1. zirconium titanium selenide (ZrTiSe$_4$) in P-1, triclinic: AM05 (remark: doubtful: it includes the strain energy of another functional's geometry) energy of mixing from ZrSe2 and TiSe2 in the P21/m structure 11.65 meV/atom